Computed values

Ge on Si's site near the interface of pseudomorphic Si0.75Ge0.25 on Si(001), 7.5 Å into the Si from interface 1, at a site bonded to 4 Si; TASK (remark: one site in one model; shallow levels aren't counted); sole stable charge state within the Si0.75Ge0.25 band gap: 0.00 e
aluminum-doped ZrO2, monoclinic P21/c polymorph, 12.5% cation-site substitution, 3.12% of O sites vacant as compensation, -2% biaxial strain relative to the polar phase's (001) plane, lowest-energy orientation for this phase, one Zr28Al4O62 SQS cell; HSE06 on r2SCAN+rVV10 geometries (remark: not checked against measurements; the polar phase is strongly distorted); HOMO energy relative to the polar Pca2_1 film, anion-aligned: -0.17 eV; anion-aligned conduction band edge, with the polar Pca21 film's conduction band edge as zero: -0.20 eV
α-aluminum(III) oxide, complex formed by an Y substitutional on Al and an Y substitutional on Al, charge -1, spin 1/2, about C1 symmetry, nucleus: O with 2 Al at 1.79 to 1.94 Å and 2 Y at 2.08 to 2.18 Å, 2.08 Å from the atom with the most spin; r2SCAN on HSE06 geometries (remark: in a test radical the isotropic part was over 25% off the all-electron value); isotropic ¹⁷O HFCC: -3.99 MHz; axial component of the ¹⁷O hyperfine tensor, (A∥ − A_iso)/2: -3.91 MHz
amorphous Ga-Zn mixed oxide with a molar Ga-to-Zn ratio of 5:1, O atom (neighbours Ga at 1.85 Å (which has 4 O), Ga at 1.94 Å (5 O), Zn at 2.08 Å (4 O); 2.45 Å from the defect) at interstitial H (charge -1; as H on metal; nearest metals Ga at 1.6 Å, Zn at 1.9 Å, Ga at 3.0 Å, Ga at 3.2 Å and Ga at 3.2 Å); r²SCAN (remark: not checked against measurements; a learned potential made the glass; usually not the lowest form at this charge; without the cell's charged background, about 0.2 eV higher per unit of positive charge; with the core hole its sign may differ); initial-state O 1s core-level binding energy shift relative to the O average in the defect-free film: -0.43 eV; initial-state chemical shift of the O 1s XPS binding energy from the same atom's defect-free value: -0.49 eV
reaction TiCpCl3* + H* → TiCpCl2* + HCl* on Al-terminated γ-TiAl(110) precovered with 6.6 H per nm², 1.37 nm² surface supercell; rev-vdW-DF2 (remark: this method missed its lab check on clean surfaces' barriers; the layer rearranges into a lower form than its reference; the layer has a lower arrangement that the search missed; the path's real top is probably higher; only an estimate, as no saddle converged); barrier height from the separately adsorbed reactants: 1.45 eV
gaseous SiMe2(SH), name: dimethyl(sulfanyl)silicon; binary-encounter-Bethe (BEB) theory on G0W0 levels//ωB97X-D3(BJ) (remark: not checked against measurements); total electron impact ionisation cross-section at 8 eV: 0.0566 Å²; total electron impact ionisation cross-section at 10 eV: 0.421 Å²; total electron impact ionisation cross-section at 12 eV: 1.21 Å²; total electron impact ionisation cross-section at 15 eV: 2.94 Å²; total electron impact ionisation cross-section at 20 eV: 6.52 Å²; total electron impact ionisation cross-section at 30 eV: 11.1 Å²
monoclinic hafnium(IV) oxide in No. 14, complex formed by an O-site vacancy and a Ba substitutional on Hf, charge +1, spin 1/2, on the O site with 3 Hf at a mean 2.08 Å, about C1 symmetry, nucleus: Ba with 8 O at 2.40 to 3.35 Å, part of the defect, 2.42 Å from the atom with the most spin; r2SCAN on HSE06 geometries (remark: this charge is never the stable one; the isotropic part lacks core polarization); isotropic ¹³⁷Ba hyperfine coupling a: 104 MHz; anisotropic ¹³⁷Ba hyperfine parameter b (A∥ = a + 2b): 43.9 MHz
rhodium monosilicide (RhSi) in No. 62, vacancy-mediated Y diffusion, substitutional on the Rh site, paired with a Rh vacancy, b < a < c setting, chemical potentials limited by the elemental phases or spontaneous vacancy formation, competing compounds neglected; RPBE on r2SCAN geometries (remark: the same calculation in r2SCAN missed its lab check; may not be converged with the cell's size; an upper bound; diffusion in real samples may be far faster); activation energy of diffusion with equilibrium vacancies, Rh-rich: 3.54 eV; activation energy of diffusion with equilibrium vacancies, Si-rich: 1.96 eV
amorphous In-Ga mixed oxide with a molar In-to-Ga ratio of 3:1, O atom (bonded to 2 In and 1 Ga; 3.59 Å from the defect) at an O vacancy with one H 2.3 Å away (charge -1; as H on metal; the missing O was bonded to 3 In; the metals nearest to the vacant site are In at 1.3 Å, In at 2.0 Å, In at 2.5 Å, In at 3.7 Å and In at 3.8 Å); HSE06 on r2SCAN geometries (remark: such values missed their lab check; a learned potential made the glass; the structure isn't a minimum in HSE06; it may ionize in a larger cell; metals trap two of the electrons, and in HSE06 such forms are almost never as stable as charge +1); NQCC C_Q for ¹⁷O: 6.30 MHz
initial intermediate of the aqueous cleavage of the In-O bond in InCl2(H2O)-OIn(OH)2(H2O), a cluster model for In2O3, by H2O2 with its O-O bond intact, 3 further explicit waters, etchant at 1 mol/L, a path on which the metal first binds the new group; at this point: with the bond whole and a new group other than water on the metal; B3LYP-D4/C-PCM; internuclear distance of the scissile In–O bond to the leaving group: 2.165 Å
monoclinic (P21/c) Hf0.5Zr0.5O2 with Ti on 12.5% of the cation sites, clamped to the polar phase's (001) plane at +2% biaxial strain, in its own lowest orientation, one quasi-random Hf14Zr14Ti4O64 cell; HSE06 on r2SCAN+rVV10 geometries (remark: not checked against measurements); energy above the polar Pca2_1 film: -84.4 meV per formula unit
bare Rh(111), F atom (bonded to 3 Rh of the surface; one of 2 alike) of the adsorbed product of the step WF5* → WF4* + F* (earlier: WF6 dissociates at its bond to F), coverage 1.01 per nm²; PBEsol ΔSCF on r2SCAN+rVV10 geometries (remark: its lab check passed, but had no case like this; the product may have lower forms); F 1s binding energy (referenced to the Fermi level, calibrated to one measured line): 682.81 eV
amorphous In-Ga-Zn-O (In:Ga:Zn = 4:2:3), O atom (neighbours Zn at 2.03 Å (which has 4 O), Zn at 2.09 Å (4 O), In at 2.10 Å (6 O), In at 2.20 Å (6 O)), defect-free, melt-quenched sample 5, broadened by 1 eV, energy scale aligned to the experimental peak of ZnO; LAK with a full core hole on r2SCAN geometries (remark: not checked against measurements; a learned potential made the glass); O K-edge absorption cross section at the 1st of 2 peaks: 0.93 Mb; peak absorption cross section at the oxygen K edge (2nd peak out of 2): 0.94 Mb
surface reaction SiBr3Cl_ads → SiBr2Cl_ads + Br_ads on tetragonal MoSi2(110) terminated by both Mo and Si atoms; optB88-vdW//rev-vdW-DF2 (remark: the same calculation in rev-vdW-DF2 missed its lab check; the barrier may be too low, as DFT didn't follow the whole path); activation barrier relative to the adsorbed reactant: 0.23 eV; apparent activation energy relative to the gas-phase reactant: -2.27 eV
aluminium (Al) in No. 225, P–vacancy complex, vacancies in thermal equilibrium, P2 partial pressure of 1 bar, neglecting compound formation; r²SCAN (remark: not checked against measurements; beyond the dilute limit, so only a formal value); base-10 logarithm of the solid solubility of phosphorus at 100 °C in atoms per matrix atom: 0.4; base-10 logarithm of the solid solubility of phosphorus at 400 °C in atoms per matrix atom: -1.0; base-10 logarithm of the solid solubility of phosphorus at 800 °C in atoms per matrix atom: -1.6
Si–Ge bond oxidation in Si(OH)2F-GeH3 (SiGe model cluster) by aqueous HO2⁻, with 3 extra water molecules treated explicitly, 1 mol L⁻¹ etchant, oxidation via a multistep mechanism; r2SCAN-D4/SMD//B3LYP-D4 (remark: this method missed its lab check; the vibrations don't confirm a saddle); Gibbs energy of activation Δ‡G for TS1 measured from the isolated reactants (formation of the Si-O bond, 25 °C): 3.6 kJ mol⁻¹
an N vacancy near the interface of Si2N2O on Si(001), 4.3 Å into the amorphous Si2N2O from interface 1, at a site bonded to 3 Si, Fermi level at the VBM of Si, against N2 molecules; HSE06 (remark: one site in one model; not checked against measurements); E^f (q = +1): 3.17 eV; E^f (q = 0): 3.47 eV; E^f (q = -1): 4.52 eV
diantimony tritelluride (Sb2Te3), Te primary knock-on atom (PKA), tetradymite structure, PKA bonded to 6 Sb, 140-atom supercell at 0 K, r2SCAN+rVV10 lattice constants, recoil direction [0.66 -1 0.34 -0.02], 48° off the nearest bond direction, impact parameter 0.9 Å to the Te atom 4.2 Å ahead, single trajectory at a PKA energy of 15.7 eV; r2SCAN molecular dynamics; PKA kinetic energy at t = 77.6 fs: 2.24 eV; PKA kinetic energy at t = 120.57 fs: 0.24 eV; PKA kinetic energy at t = 178.52 fs: 0.33 eV; PKA kinetic energy at t = 261.02 fs: 0.44 eV; PKA kinetic energy at t = 396.02 fs: 0.27 eV; PKA kinetic energy at t = 591.02 fs: 0.25 eV
insertion channel of the gas-phase GeH2 + SiH3N(CH3)2 reaction leading to CH3N(CH3)SiH2GeH3; ωB97M-V//ωB97X-D3(BJ); enthalpy change from reactants to products at 298 K: -164.6 kJ mol⁻¹; ΔG of reaction at 100 °C and 1 bar: -106.3 kJ mol⁻¹; ΔG of reaction at 200 °C and 1 bar: -90.0 kJ mol⁻¹; ΔG of reaction at 300 °C and 1 bar: -73.9 kJ mol⁻¹; ΔG of reaction at 400 °C and 1 bar: -57.8 kJ mol⁻¹
clean Ge(100)-p(2×2) surface with asymmetric dimers, O atom (bonded to C) of intact adsorbed CO, θ = 0.78 nm⁻²; r2SCAN ΔSCF on r2SCAN+rVV10 geometries (remark: less sure, as electrons probably drifted into a level that the hole pulls down); O 1s core ionization energy (relative to the vacuum level of the surface with no adsorbate, calibrated using one experimental peak): 538.31 eV
amorphous In-Ga-Zn-O (In:Ga:Zn = 1:4:1), Zn atom (neighbours O at 1.91, 1.96 and 2.04 Å; H at 1.72 Å; nearest metal Zn at 2.76 Å; 1.72 Å from the defect) at an O vacancy holding two H (charge 0; as two H on metals; the missing O was bonded to 1 In, 1 Ga and 2 Zn; nearest metals Zn at 1.9 Å, Zn at 2.0 Å, In at 2.2 Å, Ga at 2.3 Å and Ga at 3.6 Å); HSE06 on r2SCAN geometries (remark: such values missed their lab check; a learned potential made the glass; includes a lasting rearrangement of the glass); electric quadrupole interaction constant C_Q(⁶⁷Zn): -21.5 MHz; asymmetry parameter of the nuclear quadrupole interaction: 0.80
monoclinic zirconium(IV) oxide in No. 14, complex formed by an Y substitutional on Zr and a Mg substitutional on Zr, charge 0, spin 1/2, about C1 symmetry, nucleus: O with 3 Zr at 2.06 to 2.16 Å, 3.33 Å from the atom with the most spin; PBEsol on HSE06 geometries; isotropic ¹⁷O HFCC: -10.9 MHz; axial component of the ¹⁷O hyperfine tensor, (A∥ − A_iso)/2: -16.1 MHz; ¹⁷O quadrupole coupling constant: 0.96 MHz; Voronoi atomic spin population ρ: 0.102 electrons
gaseous GaHMeCl, name: chlorohydrido(methyl)gallium; binary-encounter-Bethe (BEB) theory on G0W0 levels//ωB97X-D3(BJ) (remark: not checked against measurements); total electron impact ionisation cross-section at 100 eV: 9.71 Å²; total electron impact ionisation cross-section at 200 eV: 7.78 Å²; total electron impact ionisation cross-section at 500 eV: 4.74 Å²; total electron impact ionisation cross-section at 1000 eV: 2.96 Å²
interstitial O near the interface of SiO2 on the polar faces of 4H-SiC, 3.1 Å into the amorphous SiO2 from interface 1, the Si face, (0001), of 4H-SiC against SiO2, bonded to 1 O + 1 Si at charge 0, bonded to 2 Si at charge -2, Fermi level at the VBM of 4H-SiC, against O2 molecules; HISS (remark: one site in one model; not checked against measurements); E^f (q = 0): 1.85 eV; E^f (q = -1): 4.05 eV; E^f (q = -2): 5.43 eV
the gas-phase protolysis PtCl2(CO)2 + CH3CH2OH → Pt(CH3CH2O)Cl(CO)2 + HCl; ωB97M-V//ωB97X-D3(BJ) (remark: this method missed its lab check on activation energies); enthalpy of activation at 298 K (singlet pathway, from separated reactants): 82.4 kJ mol⁻¹
amorphous Ga-Zn mixed oxide with a molar Ga-to-Zn ratio of 1:5, Zn atom (bonded to 3 O; 3.77 Å from the defect) at an O vacancy (charge +2; the missing O was bonded to 4 Zn; nearest metals Zn at 2.1 Å, Zn at 2.4 Å, Zn at 2.6 Å, Zn at 3.0 Å and Ga at 3.2 Å); LAK on r2SCAN geometries (remark: such values missed their lab check; a learned potential made the glass; includes a lasting rearrangement of the glass); electric quadrupole interaction constant C_Q(⁶⁷Zn): 55.3 MHz
rutile germanium(IV) oxide, Mn substitutional on Ge, q = -1, S = 2, near-D2h (mmm) point group; PBEsol on HSE06 geometries; total spin population on the Ge atoms: 0.18 electrons; total spin population on the Mn atoms: 3.39 electrons; total spin population on the O atoms: 0.43 electrons
hexagonal La2O3 in P-3m1, Sr on La's site next to Y on La's site, charge 0, spin 1/2, about C1 symmetry, nucleus: La with 7 O at 2.32 to 2.79 Å, 4.77 Å from the atom with the most spin; r2SCAN on HSE06 geometries (remark: a lower, rearranged state exists; the isotropic part lacks core polarization); ¹³⁹La Fermi contact hyperfine coupling: 7.82 MHz; lanthanum-139 axial hyperfine parameter b (with A∥ = a + 2b): 5.62 MHz
AlI3 on Al-terminated θ-CuAl2(001) at a dmap precoverage of 2.2 per nm², 1.83 nm² cell, dmap: 1-dimethylamino-2-propoxide; RPBE//rev-vdW-DF2 (remark: the same calculation in rev-vdW-DF2 missed its lab check on clean surfaces; the surface itself rearranges; an adsorbed state may be short-lived; the clean surface's cell may differ in width); change in E_ads with respect to the pristine surface (positive = less strongly bound): 1.07 eV
heavily Te-doped In2O3 (Ia-3) with 3.12% substitution on the In sublattice (9.5×10²⁰ cm⁻³), periodically repeated neutral dopants, site with 6 O neighbors and point symmetry 3, r2SCAN lattice constants of the pristine host, no SOC; LAK on r2SCAN geometries (remark: not checked against measurements; another form is close in energy, and other methods may prefer it); E_F relative to the CB edge (undoped host, equal number of excess electrons, jellium countercharge): 1.174 eV
one H₂O impurity, intact or dissociated to a hydroxyl pair, in a-In-Zn-O (In:Zn = 2:1); HISS (remark: a learned potential made the glass; not checked against measurements, and a related check on crystals missed); spread (standard deviation) across near-void sites of the two-hydroxyl energy relative to the whole molecule: 0.43 eV
ZnO (space group P63mc) doped with 1.2×10²¹ cm⁻³ Ge (2.78% of the Zn sublattice), periodic doping, neutral charge state, lattice vectors held at pristine r2SCAN values, 3m symmetry at the dopant, SOC off; TASK on r2SCAN geometries (remark: not checked against measurements; another form is close in energy, and other methods may prefer it); ΔE_VBM (doped minus undoped, host cores aligned): -0.019 eV; Bloch spectral weight of the VB edge: 87 %; fraction of the valence band edge state on germanium: 0.0 %; ΔE_C on doping (host-core aligned): -0.285 eV; spectral weight P_Km(k) of the conduction band edge state: 94 %; germanium character of the conduction band edge: 4.6 %